Computed values

rev-vdW-DF2 predicts that the elementary step CH3CH2OH* → CH2CH2OH* + H* on EtCp-covered Ir(111) (1.9 EtCp nm⁻²) (A = 1.61 nm²) (remark: this method missed its lab check on clean surfaces' barriers) has a forward barrier E_a,fwd, referenced to the adsorbed reactant of 0.86 eV and a reverse reaction barrier with respect to separately adsorbed products of 0.84 eV. rev-vdW-DF2 gives the reaction Rh(CH2CHCHCH2)(Cp)* → Rh(Cp)* + CH2CHCHCH2* on Rh(211) precovered with 1.7 (Cp) per nm² (A = 1.78 nm²) (remark: this method missed its lab check on clean surfaces' barriers; the layer rearranges into a higher form than its reference, and a lower one may exist; the search may have missed a lower arrangement of the layer) a forward barrier E_a,fwd, referenced to the adsorbed reactant of 0.31 eV, an E_a,app (from the gas-phase reactant) of -2.42 eV and a ΔE_TS relative to the clean surface (gas-phase reference for both) of 1.34 eV. r2SCAN+rVV10//rev-vdW-DF2 gives the reaction Ru(EtCp)(dmpd)* → Ru(dmpd)* + (EtCp)* on Ru(10-15) precovered with 1.2 (EtCp) per nm² (1.69 nm² cell, dmpd: 2,4-dimethylpentadienyl) (remark: the same calculation in rev-vdW-DF2 missed its lab check on clean surfaces' barriers; the barrier may be far too high, as the path may not begin at the reactant's lowest pose; the saddle is mainly another motion than the bond's breaking) a forward barrier E_a,fwd, referenced to the adsorbed reactant of 1.19 eV and an E_a,app (from the gas-phase reactant) of -3.07 eV.